Computed values

chalcopyrite copper aluminum disulfide, uniaxial strain ε = +2% along [001]
functional: DFT (LDA)
calculated smallest direct gap: 2.075 eV
experiment: unstrained CuAlS2 (I-42d): band gap 3.4 eV

tetragonal CrReO6 in P4/mmm, no. 123, under 2.5 GPa
functional: DFT-PBE
change in volume: -1.160 %

hexagonal Nb3CN2 in P-6m2, no. 187
functional: revPBE
density of states within about 0.2 eV of the Fermi level: 0.409 states/eV per atom

monoclinic hafnium trisulfide in P21/m, no. 11, +4.5% biaxial strain in (001), no Poisson relaxation
functional: PBE+D3(BJ)
lowest optical phonon at the zone centre (negative if imaginary): 60.02 cm⁻¹

trigonal Si3Ge2Sn in P3m1, no. 156
functional: GW (G0W0@PBE)
calculated smallest direct gap: 0.627 eV

3R-MoSSe, +1% (0001) biaxial strain
functional: GFN1-xTB (tight binding)
remark: doubtful: it relaxed to a cell whose proportions differ from the given one's by over 8%
hole mass (harmonic mean over directions): 1.162 m_e
energy relative to the unstrained cell: 1.976 meV/atom
mean in-plane stress, positive in tension: 1.650 GPa

CdSnO2 in P4/nmm
functional: PBE+D3(BJ)
density: 6.742 g/cm³
mean distance to the nearest neighbour: 2.232 Å
lattice constant a: 4.043 Å
lattice constant c: 7.930 Å
mean distance from the Cd site to its 4 nearest neighbours: 2.213 Å

orthorhombic MgNi2B2O6 in Pnnm, no. 58
functional: PBE+U
lattice constant a: 4.536 Å
lattice constant b: 5.429 Å
lattice constant c: 8.387 Å